Simulation summary

The initial uptake of pentakis(dimethylamido)tantalum after the inhibitor bis(dimethylamino)dimethylsilane (100 Pa; a layer with a one-molecule gap in each cell wherever it stays) on pair of bare Ru(0001) and, as its reference, amorphous SiO₂ with 4.1 OH/nm² (precursor at 10 Pa) was studied in transition-state theory on optB88-vdW//r²SCAN+rVV10 (no better than guessing on published processes) (remark: r2SCAN+rVV10 missed its lab check on sticking probabilities; first steps on ideal surfaces, not a film's selectivity; one patch of a glass that a learned potential made; the slab has a lower form; this approach missed its lab check on selectivity; uptake on Ru(0001) may be too high; uptake on SiO2 may be too high), where its log10(R_Ru(0001)/R_SiO₂) for uptake at 150 °C equals -0.1, its log10(R_Ru(0001)/R_SiO₂) for uptake at 250 °C equals -1.4 and its log10(R_Ru(0001)/R_SiO₂) for uptake at 350 °C equals -2.6.